compound; symmetry; system; functional; remark; result
intermetallic Ca2PdAu3In2; P3m1, no. 156; Na substitutional on Ca (NaCa) (14-fold site), 1 out of 8; r2SCAN+SOC; -; average DOS within approximately ±0.4 eV of the Fermi level 0.416 states/eV per atom
intermetallic Cr2Rh3Pt4 (001) surface; C2/m, no. 12; 15.3 Å thick film; vdW-DF-cx; not the ground state; workfunction 4.64 eV